| Formula | Space group | Case | Functional | Mean outward NN displacement Δr around the defect [angstrom] | Maximum host-atom displacement [angstrom] |
|---|---|---|---|---|---|
| Sc6Sn2O | Fm-3m | neutral Sn vacancy, 36-atom cell | DFT (r2SCAN) | 0.046 | 0.091 |
| TiAu2Sn | P4/mmm, tetragonal | neutral vacant Ti site, 32-atom cell | DFT (r2SCAN) | -0.022 | 0.124 |
| La4Cu3S4O4 | Fmm2 | neutral Cu vacancy (site 1 of 2), 30-atom cell | DFT (r2SCAN) | 0.024 | 0.118 |
| HfGe2 | Cmcm | neutral Hf vacancy, 30-atom cell | DFT (PBEsol) | -0.106 | 0.198 |
| Ga2Al5Sb7 | I-4m2, tetragonal | neutral vacant Sb site (site 4 of 4), 28-atom cell | DFT (r2SCAN) | -0.230 | 1.173 |
| SnSi7C2Ge6 | Imm2, orthorhombic | neutral Sn-on-Si antisite (next to 2 C and 2 Ge), 32-atom cell | DFT (r2SCAN) | 0.236 | 0.265 |
| Ba2Pd3As3 | Immm | neutral As vacancy (3-fold site), 32-atom cell | DFT (r2SCAN) | 0.237 | 0.367 |
| Zn13Al2 | R-3m, rhombohedral | neutral Al-on-Zn antisite (9-fold site), 30-atom cell | DFT (r2SCAN) | 0.075 | 1.321 |
| Zr8ZnN4 | P-1, triclinic | neutral vacant Zr site (site 2 of 2), 26-atom cell | DFT (r2SCAN) | 0.094 | 0.153 |
| Mg5Pt2 | P-1, triclinic | neutral vacant Mg site (next to 5 Mg and 3 Pt), 28-atom cell | DFT (r2SCAN) | -0.179 | 0.668 |
| Rh2NiAl4 | R-3m, rhombohedral | neutral vacant Ni site, 28-atom cell | DFT (r2SCAN) | 0.000 | 0.071 |
| Hf2MnCo3 | R-3m, rhombohedral | neutral vacant Mn site, 24-atom cell | DFT (PBEsol) | -0.018 | 0.029 |
| Cd3Hg3S5Te | Cm | neutral S vacancy (site 3 of 3), 36-atom cell | DFT (PBEsol) | -0.279 | 0.743 |
| TlCuTiTe3 | P-1 | neutral Te-on-Ti antisite, 36-atom cell | DFT (r2SCAN) | 0.161 | 0.312 |
| MgZn5S2Se4 | Cm, monoclinic | neutral vacant Zn site (site 1 of 5), 24-atom cell | DFT (r2SCAN) | -0.009 | 0.108 |
| NaYP2S6 | P-1 | neutral S vacancy (site 3 of 6), 40-atom cell | hybrid DFT (HSE06) | -0.291 | 0.333 |
| scheelite-type YVO4 | I41/a | neutral Y vacancy, 24-atom cell | DFT (r2SCAN) | 0.129 | 0.255 |
| Hf3NbC2Si2 | P3m1, trigonal | neutral Nb-on-Hf antisite (site 1 of 3), 32-atom cell | DFT (r2SCAN) | -0.001 | 0.124 |
| MgZn6Se7 | R3m, rhombohedral | neutral vacant Se site (site 1 of 7), 42-atom cell | DFT (r2SCAN) | -0.299 | 0.637 |
| GaGe2Sb | I-42d, tetragonal | neutral Ga-on-Sb antisite, 32-atom cell | DFT (r2SCAN) | -0.176 | 0.176 |
| Pd4Cu3Ga | I4/mmm, tetragonal | neutral Pd-on-Ga antisite, 32-atom cell | DFT (r2SCAN) | 0.084 | 0.105 |
| Mg6YTi | P4/mmm, tetragonal | neutral Ti-on-Y antisite, 32-atom cell | DFT (r2SCAN) | -0.091 | 0.100 |
| W3MoSe5Te3 | P1, triclinic | neutral vacant Se site (site 2 of 5), 24-atom cell | r2SCAN+rVV10 | -0.088 | 0.125 |
| Nb5TiC6 | C2/m, monoclinic | neutral vacant C site (site 2 of 2), 36-atom cell | DFT (r2SCAN) | 0.111 | 0.129 |